According to AMSET (on r2SCAN's bands), zinc chloride (ZnCl2) (space group #122) has a mobility of electrons in the photodiode of 18.3 cm²/(V s) and a mobility of holes in the photodiode of 1.8 cm²/(V s).
At the AMSET (on r2SCAN's bands) level, Ac1 Al1 O3 (space group #221) shows a mobility of electrons in the photodiode of 82.4 cm²/(V s) and a mobility of holes in the photodiode of 14.1 cm²/(V s).
At the AMSET (on r2SCAN's bands) level, Ge1 Na2 S3 (space group #14) shows a mobility of electrons in the photodiode of 7.2 cm²/(V s) and a mobility of holes in the photodiode of 7.4 cm²/(V s).
According to AMSET (on r2SCAN's bands), 24R-silicon carbide (space group #160) has a mobility of electrons in the photodiode of 1097.2 cm²/(V s) and a mobility of holes in the photodiode of 340.4 cm²/(V s).
According to AMSET (on r2SCAN's bands), calcite-type ScBO3 (space group R-3c) has a mobility of electrons in the photodiode of 13.6 cm²/(V s) and a mobility of holes in the photodiode of 5.1 cm²/(V s).
At the AMSET (on HSE06's bands) level, Sr2LaSbO6 (space group P21/c) (wavelength: 193, thickness: 1000, diameter: 30, bias: 2, gap: HSE06, bands: hse06) shows a mobility of electrons in the photodiode of 31.4 cm²/(V s) and a mobility of holes in the photodiode of 2.0 cm²/(V s).
According to AMSET (on r2SCAN's bands), Br1 La1 Pt1 (space group #198) (wavelength: 530, thickness: 600, diameter: 10, bias: 0.5, gap: HSE06, bands: semilocal) has a mobility of electrons in the photodiode of 4.3 cm²/(V s) and a mobility of holes in the photodiode of 2.6 cm²/(V s).
At the AMSET (on r2SCAN's bands) level, MgGaON (space group Pca21) shows a mobility of electrons in the photodiode of 443.8 cm²/(V s) and a mobility of holes in the photodiode of 25.0 cm²/(V s).
According to AMSET (on r2SCAN's bands), Ag2 Ga1 In1 Se2 Te2 (space group #5) (wavelength: 450, thickness: 2000, diameter: 20, bias: 3, gap: HSE06, bands: semilocal) has a mobility of electrons in the photodiode of 1136.9 cm²/(V s) and a mobility of holes in the photodiode of 56.6 cm²/(V s).
At the AMSET (on r2SCAN's bands) level, Al2 Ba3 P4 (space group #15) (wavelength: 355, thickness: 2000, diameter: 50, bias: 3, gap: HSE06, bands: semilocal) shows a mobility of electrons in the photodiode of 11.8 cm²/(V s) and a mobility of holes in the photodiode of 29.2 cm²/(V s).
According to AMSET (on r2SCAN's bands), Ba3 O1 Si1 (space group #62) has a mobility of electrons in the photodiode of 53.2 cm²/(V s) and a mobility of holes in the photodiode of 25.4 cm²/(V s).
According to AMSET (on r2SCAN's bands), SrCaPb2O6 (space group Pmc21) (wavelength: 248, thickness: 2000, diameter: 50, bias: 3, gap: HSE06, bands: semilocal) has a mobility of electrons in the photodiode of 33.9 cm²/(V s) and a mobility of holes in the photodiode of 7.8 cm²/(V s).
According to AMSET (on r2SCAN's bands), ilmenite-type zinc metastannate (space group #148) has a mobility of electrons in the photodiode of 232.7 cm²/(V s) and a mobility of holes in the photodiode of 4.4 cm²/(V s).
According to AMSET (on HSE06's bands), As1 Bi1 S3 (space group #14) has a mobility of electrons in the photodiode of 38.5 cm²/(V s) and a mobility of holes in the photodiode of 13.6 cm²/(V s).
According to AMSET (on r2SCAN's bands), Ga4Se3S (space group P63mc) has a mobility of electrons in the photodiode of 134.3 cm²/(V s) and a mobility of holes in the photodiode of 74.9 cm²/(V s).
At the AMSET (on r2SCAN's bands) level, Se4 Sn1 Zr1 (space group #44) shows a mobility of electrons in the photodiode of 33.1 cm²/(V s) and a mobility of holes in the photodiode of 30.1 cm²/(V s).
At the AMSET (on r2SCAN's bands) level, Cu1 S2 Sc1 (space group #166) shows a mobility of electrons in the photodiode of 35.4 cm²/(V s) and a mobility of holes in the photodiode of 55.0 cm²/(V s).
According to AMSET (on r2SCAN's bands), Cd2Sn3O8 (space group C2/m) (wavelength: 300, thickness: 2000, diameter: 80, bias: 5, gap: HSE06, bands: semilocal) has a mobility of electrons in the photodiode of 161.8 cm²/(V s) and a mobility of holes in the photodiode of 5.4 cm²/(V s).
According to AMSET (on HSE06's bands), SiSe (space group P21/c) (wavelength: 940, thickness: 600, diameter: 5, bias: 1.2, gap: HSE06, bands: hse06) has a mobility of electrons in the photodiode of 57.0 cm²/(V s) and a mobility of holes in the photodiode of 30.1 cm²/(V s).
According to AMSET (on r2SCAN's bands), scheelite-type sodium pertechnetate has a mobility of electrons in the photodiode of 1.7 cm²/(V s) and a mobility of holes in the photodiode of 0.9 cm²/(V s).
At the AMSET (on r2SCAN's bands) level, yellow-phase rubidium tin iodide shows a mobility of electrons in the photodiode of 8.8 cm²/(V s) and a mobility of holes in the photodiode of 3.8 cm²/(V s).
According to AMSET (on r2SCAN's bands), Al2 Ba1 S2 Se2 (space group #66) has a mobility of electrons in the photodiode of 16.7 cm²/(V s) and a mobility of holes in the photodiode of 9.7 cm²/(V s).
At the AMSET (on r2SCAN's bands) level, In7 Te10 (space group #155) shows a mobility of electrons in the photodiode of 15.2 cm²/(V s) and a mobility of holes in the photodiode of 4.1 cm²/(V s).
At the AMSET (on r2SCAN's bands) level, La1 O12 Y7 (space group #15) shows a mobility of electrons in the photodiode of 56.2 cm²/(V s) and a mobility of holes in the photodiode of 3.9 cm²/(V s).
At the AMSET (on HSE06's bands) level, FePSe (space group P21/c) shows a mobility of electrons in the photodiode of 38.1 cm²/(V s) and a mobility of holes in the photodiode of 66.2 cm²/(V s).
According to AMSET (on r2SCAN's bands), ordered GaSe0.5S0.5 (space group #164) has a mobility of electrons in the photodiode of 91.2 cm²/(V s) and a mobility of holes in the photodiode of 82.1 cm²/(V s).
According to AMSET (on r2SCAN's bands), Ca2AlO3Br (space group P4/nmm) has a mobility of electrons in the photodiode of 13.2 cm²/(V s) and a mobility of holes in the photodiode of 10.1 cm²/(V s).
At the AMSET (on HSE06's bands) level, ordered Mg0.6Hg0.4Se (space group #119) shows a mobility of electrons in the photodiode of 143.6 cm²/(V s) and a mobility of holes in the photodiode of 9.5 cm²/(V s).
At the AMSET (on r2SCAN's bands) level, P2 S6 Sb1 Tl1 (space group #4) shows a mobility of electrons in the photodiode of 3.8 cm²/(V s) and a mobility of holes in the photodiode of 2.7 cm²/(V s).
According to AMSET (on r2SCAN's bands), wurtz-kesterite Ag2ZnSiS4 has a mobility of electrons in the photodiode of 173.8 cm²/(V s) and a mobility of holes in the photodiode of 16.5 cm²/(V s).
According to AMSET (on HSE06's bands), K2Hf2S5 (space group C2/m) (wavelength: 850, thickness: 1000, diameter: 20, bias: 1, gap: HSE06, bands: hse06) has a mobility of electrons in the photodiode of 19.8 cm²/(V s) and a mobility of holes in the photodiode of 16.7 cm²/(V s).
At the AMSET (on r2SCAN's bands) level, Bi1 Mg1 O3 (space group #146) shows a mobility of electrons in the photodiode of 12.5 cm²/(V s) and a mobility of holes in the photodiode of 5.6 cm²/(V s).